First-principles data

| Crystal | System | Functional | Remark | Result |
|---|---|---|---|---|
| ZnO(0001) (wurtzite, hydroxylated, 5.6 bridging OH/nm²) | surface Zn atom (bonded to 3 O, and to N of the adsorbate; 1.2 Å below the adsorbate-free surface's top heavy atom) beside the adsorbed product of the step O-H* + SnMe(NMe2)3 → O-SnMe(NMe2)2* + HNMe2, adsorbed at an areal density of 0.92/nm² | PBEsol ΔSCF on r2SCAN+rVV10 geometries | its lab check passed, but had no case like this; the slab has an unscreened polarization field; the slab's own field lowers the top's lines by roughly 0.2 eV against the substrate's; its calibration, in a metal, may not carry over; the product may have lower forms | Zn 2p3/2 core ionization energy (relative to the vacuum level of the surface with no adsorbate, calibrated using one experimental peak) 1024.10 eV |
| uncovered (110) face of tungsten | Zn atom (bonded to 2 C, and to 4 W of the surface) of intact adsorbed ZnEt2, adsorbed at an areal density of 0.88/nm² | r2SCAN ΔSCF on r2SCAN+rVV10 geometries | its lab check passed, but had no case like this; its calibration, in a metal, may not carry over; at best metastable, as a reacted form is lower | Zn 2p3/2 core-level binding energy relative to E_F (calibrated against one experimental peak) 1021.14 eV |
| AlN(101̄0) with one NH₂ adsorbed at each top-layer Al site and one H at each top-layer N site | Zn atom (in C2H5Zn; bonded to C, and to 2 N of the surface) of the adsorbed product of the step N-H* + ZnEt2 → N-ZnEt* + C2H6, adsorbed at an areal density of 1.08/nm² | HSE06 ΔSCF on r2SCAN+rVV10 geometries | its lab check passed, but had no case like this; its calibration, in a metal, may not carry over; the product may have lower forms | Zn 2p3/2 core ionization energy (relative to the vacuum level of the surface with no adsorbate, calibrated using one experimental peak) 1026.13 eV |